Simulation summary

Crystal, Space group, Case, Theory, Surface energy σ [J/m^2]
Cs₇Li₂Si₂O₈(010) surface, P-1, -, PBE, 0.08
Hf₂Pb(103) surface, I4/mmm, -, r2SCAN+rVV10, 1.66
Ba₃BiO(100) surface, Pm-3m, -, PBE, 0.30
CeSbH(10-13) surface, P6₃/mmc, -, r2SCAN+rVV10, 1.16
ordered Zr₀.₅Ti₀.₅O₂(213) surface, I-4m2, -, r2SCAN, 1.05
SrRu2Ge2, I4/mmm, "(001) surface, another cut", r2SCAN, 1.11
lithium boron nitride(101) surface, P4₂/mnm, -, r2SCAN+rVV10, 1.00
Ba₂Ge(210) surface, Pnma, -, r2SCAN+rVV10, 0.65
pyrite-type NiSe2, Pa-3, (100) surface, r2SCAN+rVV10, 0.64
ThScGe₄(001) surface, Amm2, -, r2SCAN, 1.37
NiAs-type IrSb(10-10) surface, -, -, PBE, 0.84
CsPaO₃(100) surface, Pm-3m, -, r2SCAN+rVV10, 0.99